Calculated properties

With DFT (r2SCAN), we obtain for a nanosheet of HfZrTaS₆ (+3% equibiaxial in-plane strain) a density of states within about 0.2 eV of the Fermi level of 0.395 states/eV per atom. With DFT (r2SCAN), we obtain for ThCr2Si2-type BaRh₂As₂ (uniaxial strain ε = -1% along [100]) a density of states within about 0.2 eV of the Fermi level of 0.633 states/eV per atom, an energy relative to the unstrained cell of 0.752 meV/atom and a uniaxial stress, positive in tension of -1.177 GPa. Calculations on CoSi (P63/mmc) with DFT (r2SCAN) yield a density of states within about 0.2 eV of the Fermi level of 0.800 states/eV per atom. With DFT-PBE, we obtain for Ti2NbTaSi4 (Pmmm) (+1.6% biaxial strain in the (010) plane) a density of states within about 0.2 eV of the Fermi level of 0.553 states/eV per atom, an energy relative to the unstrained cell of 7.978 meV/atom and a mean in-plane stress, positive in tension of 5.126 GPa.